Formula, Symmetry, Theory, Bi 6s partial density of states at the Fermi level per eV per Bi atom, Bi 6p partial density of states at the Fermi level per eV per Bi atom, Te 5s partial density of states at the Fermi level per eV per Te atom, Te 5p partial density of states at the Fermi level per eV per Te atom, S 3p partial density of states at the Fermi level per eV per S atom
trigonal Bi3STe2, P-3m1, r2SCAN+rVV10, 0.002, 0.037, 0.006, 0.007, 0.003